Crystal	Space group	System	Functional	Remark	Result
macedonite (lead titanium oxide)	-	substitutional platinum impurity at the lead site (PtPb)	r²SCAN with HSE06 band edges	a further charge may be stable; a charge may not be stable	most positive stable charge 2 e
YAG (yttrium aluminum garnet)	Ia-3d, no. 230	substitutional iron impurity at the yttrium site (FeY)	hybrid DFT (HSE06)	the carriers may be the host's own; a charge may not be stable; this method missed its lab check	most positive stable charge 2 e
rhombohedral lead zirconate titanate 50/50	R3m, no. 160	substitutional platinum impurity at the lead site (PtPb), Wyckoff 3a site, 9-fold coordinated by O, mean neighbour distance 2.77 Å	r²SCAN with HSE06 band edges	a further charge may be stable	most positive stable charge 4 e; q_min (lowest stable charge state) 0.00 e
cubic MgZn3Se4	P-43m, no. 215	substitutional ruthenium impurity at the zinc site (RuZn), alloy with ordered site occupancies	r²SCAN with HSE06 band edges	-	most positive stable charge 2 e; q_min (lowest stable charge state) -1 e
Zn2SnO4	P4122	Re on Zn's site, on the 4a site with 6 O neighbours at a mean 2.13 Å	r²SCAN with HSE06 band edges	a further charge may be stable	most positive stable charge 4 e; q_min (lowest stable charge state) 1 e
rutile GeO2	P42/mnm	interstitial Ag	hybrid DFT (HSE06)	a further charge may be stable; a lower state may be missing; this method missed its lab check	most positive stable charge 3 e; q_min (lowest stable charge state) 0.00 e
InAlP2	P-4m2	Hf on In's site	DD-RSH-CAM	a further charge may be stable; this method missed its lab check	most positive stable charge 1 e; q_min (lowest stable charge state) 0.00 e
rhombohedral Bi2Se3	R-3m	interstitial Mn	r²SCAN+rVV10 with HSE06 band edges	a lower state may be missing; a further charge may be stable; this method missed its lab check	most positive stable charge 2 e; q_min (lowest stable charge state) 1 e
cubic MgZn7Se8	F-43m, no. 216	substitutional chromium impurity at the zinc site (CrZn), ordered-alloy cell, site 4b, Se coordination number 4, mean interatomic distance to these Se atoms 2.47 Å	r²SCAN with HSE06 band edges	a charge may not be stable; this method missed its lab check	most positive stable charge 2 e
wurtzite beryllia	-	platinum interstitial (Pt_i)	DD-RSH-CAM	a further charge may be stable; a lower state may be missing; this method missed its lab check	most positive stable charge 4 e; q_min (lowest stable charge state) -4 e
monoclinic BiSbTe3	P2/m, no. 10	substitutional ruthenium impurity at the antimony site (RuSb), alloy with ordered site occupancies	hybrid DFT (HSE06)	this method missed its lab check	most positive stable charge 0.00 e; q_min (lowest stable charge state) -1 e
cubic InAl3P4	P-43m, no. 215	substitutional vanadium impurity at the indium site, alloy with ordered site occupancies	hybrid DFT (HSE06)	this method missed its lab check	most positive stable charge 0.00 e; q_min (lowest stable charge state) -1 e
1T-HfS2	P-3m1	Pb on Hf's site	hybrid DFT (HSE06)	a lower state may be missing	most positive stable charge 0.00 e
monoclinic YAl3N4	Cm, no. 8	substitutional barium impurity at the yttrium site (BaY), alloy with ordered site occupancies	DD-RSH-CAM	this method missed its lab check	most positive stable charge 1 e; q_min (lowest stable charge state) -1 e
zinc-blende boron monoarsenide	-	substitutional lithium impurity at the boron site (LiB)	r²SCAN with HSE06 band edges	a further charge may be stable	most positive stable charge 0.00 e; q_min (lowest stable charge state) -2 e
tetragonal MgZnSe2	P-4m2, no. 115	substitutional cadmium impurity at the magnesium site (CdMg), alloy with ordered site occupancies	DD-RSH-CAM	a charge may not be stable; a further charge may be stable	most positive stable charge 2 e; q_min (lowest stable charge state) 0.00 e